DFT results

compound & symmetry & functional & remark & result \\
\hline
Pd2MnIn & Fm-3m & r²SCAN & - & reflectivity for light of wavelength 450 nm 41 %; reflectivity for light of wavelength 550 nm 45 %; reflectivity for light of wavelength 633 nm 55 %; reflectivity for light of wavelength 650 nm 59 % \\
Cl6 Hg2 In2 Zr1 & C2/m & r²SCAN+rVV10 & - & Zr quadrupolar coupling constant C$_Q$ (absolute value) 9.51 MHz; highest pure quadrupole resonance frequency of zirconium 2.68 MHz \\
Cr1 Fe3 Zr2 & P6$_3$/mmc & r²SCAN & - & maximum spin moment within an atomic sphere 2.37 μ_B; mean spin splitting ⟨ΔE$_s$⟩ of the filled bands (topmost 1 eV) 0.021 eV; avg. spin splitting (CBM to CBM + 1 eV) 0.020 eV; maximum current spin polarization 0.0 % \\
Eu1 O4 Ta1 & P2/c & r²SCAN & - & enthalpy of formation -3.3 eV atom⁻¹ \\
Rb3CeNb2O8 & P-3m1 & r²SCAN+U & - & V$_{zz}$(Nb) -4.23 ×10²¹ V/m²; η$_Q$(Nb) 0.00; Nb quadrupolar coupling constant C$_Q$ (absolute value) 32.7 MHz; highest pure quadrupole resonance frequency of niobium 5.45 MHz \\
C4H32N2O20P4Zn & P-1 & r²SCAN+rVV10 & - & energy offset between the first and second valence bands 0.17 eV \\
Nb1 Ru1 V2 & P4/mmm & r²SCAN & - & ε$_2$^inter(0.5 eV) 78; ε$_2$^inter(0.75 eV) 61; ε$_2$^inter(1 eV) 55; ε$_2$^inter(1.25 eV) 50; ε$_2$^inter(1.5 eV) 53; ε$_2$^inter(2 eV) 32 \\
In3 Sc5 & P6$_3$/mcm & r²SCAN & - & Sc 3d PDOS at E$_F$ (states/eV/Sc atom) 1.33; In 5s PDOS at E$_F$ (states/eV/In atom) 0.015; In 5p PDOS at E$_F$ (states/eV/In atom) 0.62 \\
Br6 Cs2 Mn1 Pd1 & Fm-3m & r²SCAN+U+rVV10 & - & volume 30 Å³/atom \\
Co14NiIr & P4/mmm & r²SCAN & - & N(E$_F$) with SOC 0.76 per eV per atom; SOC-corrected cohesive energy 4.72 eV atom⁻¹ \\
Ba1 Ga1 Nb1 O5 & C2/c & r²SCAN & elastically unstable & elastic constant C$_{44}$ -2.3 GPa; elastic constant C$_{55}$ 86.8 GPa; elastic constant C$_{66}$ 52.5 GPa; elastic constant C$_{15}$ 64.0 GPa; elastic constant C$_{25}$ 14.5 GPa; elastic constant C$_{35}$ -18.8 GPa \\
CrFeRh4Ga2 & P4/mmm & r²SCAN & - & nearest-neighbour Fe–Rh distance 2.59 Å; nearest-neighbour Rh–Ga distance 2.59 Å; nearest-neighbour Cr–Rh distance 2.61 Å \\